First-principles data

## gaseous Cr(OH)⁺, cation of: hydroxochromium
ωB97M-V//ωB97X-D3(BJ) results
ground-state spin multiplicity: 5

## gaseous Ta(NMe2), name: (dimethylamido)tantalum
ωB97M-V//ωB97X-D3(BJ) results
ground-state spin multiplicity: 3